First-principles data

1. CdZnGe2As4 (space group I-4), electrons: r²SCAN+SOC (remark: The undoped crystal's own electrons and holes change the coefficient by 10 μV/K or more up to 10¹⁸ per cm³ at 600 K and up to 10¹⁸ at 900 K, and the second set's often at heavier doping and lower temperature too. Those values hang on the gap, and on giving electrons and holes the same relaxation time. r2SCAN usually makes a gap too narrow. HSE06 gives these bands a gap of 0.69 eV) 900 K Seebeck coefficient when doped to 1e+18 carriers per cubic centimeter -139 μV K⁻¹, 900 K Seebeck coefficient when doped to 1e+19 carriers per cubic centimeter -131 μV K⁻¹
2. AgTeO3 (space group P21/m), n-type carriers: r²SCAN+SOC 900 K Seebeck coefficient when doped to 1e+18 carriers per cubic centimeter -696 μV K⁻¹, 900 K Seebeck coefficient when doped to 1e+19 carriers per cubic centimeter -498 μV K⁻¹, 900 K Seebeck coefficient when doped to 1e+20 carriers per cubic centimeter -300 μV K⁻¹, 900 K Seebeck coefficient when doped to 1e+21 carriers per cubic centimeter -110 μV K⁻¹